First-principles data

When an In atom (bonded to 5 O; 3.47 Å from the defect) at interstitial H (charge -1; as H on metal; nearest metals Zn at 1.6 Å, Zn at 1.7 Å, Zn at 3.0 Å, Ga at 3.1 Å and Zn at 3.2 Å) in amorphous InGaZnO4 is calculated with r²SCAN (remark: such values missed their lab check, which had only other elements; a learned potential made the glass; usually not the lowest form at this charge), the ¹¹⁵In NMR quadrupolar coupling parameter C_Q is 270 MHz and the quadrupolar asymmetry parameter η_Q is 0.70.